Formula  Case  Functional  Remark  Segregation energy of the defect from the TiSi2 lattice interior (negative = trapped at the boundary) [eV]
diffusion of the Ti vacancy along the coincidence interface of C54 TiSi2(001) with N-terminated wurtzite AlN(000-1)  matched at 4:9 surface cells, rotated by 0.1°, AlN strained by 2.5% and 1.9%, with a the shortest axis and c the longest  DFT-PBEsol  the same calculation in r2SCAN missed its lab check; an idealized interface  -1.93
diffusion of the pair of substitutional Sb and a vacancy on Si sites along the coherent interface of C54 TiSi2(001) with O-terminated α-quartz SiO2(0001)  matched at 1:1 surface cells, rotated by 0.1°, SiO2 strained by -2.9% and -3.4%, with a the shortest axis and c the longest  DFT-PBEsol  the same calculation in r2SCAN missed its lab check; an idealized interface  -3.01
diffusion of the interstitial O along the coincidence interface of C54 TiSi2(001) with bcc Ta(110)  matched at 6:15 surface cells, rotated by 10.7°, Ta strained by 1.6% and 0.2%, with a the shortest axis and c the longest  DFT-PBEsol  the same calculation in r2SCAN missed its lab check; an idealized interface; the defect probably lies lower away from the interface  -2.71